According to r2SCAN, hexagonal YNi$_3$Ge$_2$ (space group P6/mmm) has a modulus of rigidity of 71 GPa and a Young's modulus E of 183 GPa.
According to r2SCAN, monoclinic NiVO$_4$ (space group C2/c) has a modulus of rigidity of 56 GPa and a Young's modulus E of 141 GPa.
At the r2SCAN level, orthorhombic BaSc$_2$S$_4$ (space group Pnma) shows a modulus of rigidity of 41 GPa and a Young's modulus E of 104 GPa.
At the r2SCAN level, Y5Ni2 (space group C2/c) shows a modulus of rigidity of 18 GPa and a Young's modulus E of 48 GPa.
At the r2SCAN level, rhombohedral Na$_2$BrCl (space group R-3m) shows a modulus of rigidity of 15 GPa and a Young's modulus E of 38 GPa.
According to r2SCAN, monoclinic Y$_2$Ir$_2$Ga (space group C2/c) has a modulus of rigidity of 39 GPa and a Young's modulus E of 105 GPa.
According to r2SCAN, rhombohedral Ca$_2$Pd$_3$Ge (space group R-3m) has a modulus of rigidity of 36 GPa and a Young's modulus E of 97 GPa.
At the r²SCAN+rVV10 level, beta-GaS shows a modulus of rigidity of 22 GPa and a Young's modulus E of 55 GPa.
According to r²SCAN+rVV10, alpha-GeSe has a modulus of rigidity of 20 GPa and a Young's modulus E of 49 GPa.
At the r2SCAN level, monoclinic MnFeSi$_2$ (space group P2$_1$) shows a modulus of rigidity of 119 GPa and a Young's modulus E of 295 GPa.
At the PBEsol level, hexagonal Hf$_4$SnC$_3$ (space group P6$_3$/mmc) shows a modulus of rigidity of 133 GPa and a Young's modulus E of 322 GPa.
According to r2SCAN, tetragonal ScMnAl$_4$ (space group I4/mmm) has a modulus of rigidity of 82 GPa and a Young's modulus E of 190 GPa.
According to r²SCAN+rVV10, La16Pd15SnSb32 (space group I-42m) has a modulus of rigidity of 31 GPa and a Young's modulus E of 81 GPa.
At the r2SCAN level, rhombohedral PrZn$_8$Ti$_7$F$_{48}$ (space group R-3) shows a modulus of rigidity of 25 GPa and a Young's modulus E of 53 GPa.
At the r2SCAN level, orthorhombic NaGe$_3$P$_3$ (space group Pmc2$_1$) shows a modulus of rigidity of 20 GPa and a Young's modulus E of 50 GPa.
At the r²SCAN+rVV10 level, orthorhombic Na$_5$YO$_4$ (space group Pmmn) shows a modulus of rigidity of 23 GPa and a Young's modulus E of 60 GPa.
At the r2SCAN level, orthorhombic NbRh (space group Pmma) shows a modulus of rigidity of 71 GPa and a Young's modulus E of 192 GPa.
According to r²SCAN+rVV10, tetragonal CuHg$_2$AlTe$_4$ (space group I-42m) has a modulus of rigidity of 18 GPa and a Young's modulus E of 48 GPa.
According to LDA, Er3CuAl3Si2 (space group P-62m) has a modulus of rigidity of 69 GPa and a Young's modulus E of 170 GPa.
According to PBEsol, rhombohedral HfTiC$_2$ (space group R-3m) has a modulus of rigidity of 185 GPa and a Young's modulus E of 447 GPa.
At the r²SCAN+D4 level, rhombohedral BiSe$_2$ (space group R-3m) shows a modulus of rigidity of 9 GPa and a Young's modulus E of 26 GPa.
At the r²SCAN+U level, monoclinic Ca$_2$Fe$_7$O$_{11}$ (space group C2/m) shows a modulus of rigidity of 74 GPa and a Young's modulus E of 192 GPa.
At the r2SCAN level, YAlC (space group P4/nmm) shows a modulus of rigidity of 77 GPa and a Young's modulus E of 186 GPa.
According to PBEsol, Zn8Ga15ZrO32 (space group R-3m) has a modulus of rigidity of 75 GPa and a Young's modulus E of 198 GPa.
According to r2SCAN, ScPd7Ge2 (space group I4/mmm) has a modulus of rigidity of 52 GPa and a Young's modulus E of 140 GPa.
According to r²SCAN+U, orthorhombic LiNiVO$_4$ (space group Imma) has a modulus of rigidity of 72 GPa and a Young's modulus E of 183 GPa.
At the r²SCAN+rVV10 level, tetragonal SrPbSe$_2$ (space group P4/mmm) shows a modulus of rigidity of 28 GPa and a Young's modulus E of 71 GPa.
According to r²SCAN+U, rhombohedral SrBiGaTiO$_6$ (space group R3) has a modulus of rigidity of 68 GPa and a Young's modulus E of 174 GPa.
According to r2SCAN, trigonal Zr$_9$O$_2$N$_4$ (space group P-3c1) has a modulus of rigidity of 119 GPa and a Young's modulus E of 299 GPa.
At the r2SCAN level, trigonal In$_2$BiTe (space group P-3m1) shows a modulus of rigidity of 11 GPa and a Young's modulus E of 29 GPa.
At the r2SCAN level, tetragonal Co$_9$Si$_4$B$_2$ (space group I-42m) shows a modulus of rigidity of 121 GPa and a Young's modulus E of 310 GPa.
According to r2SCAN, orthorhombic V$_{20}$PtSi$_4$C$_7$ (space group Cmm2) has a modulus of rigidity of 145 GPa and a Young's modulus E of 362 GPa.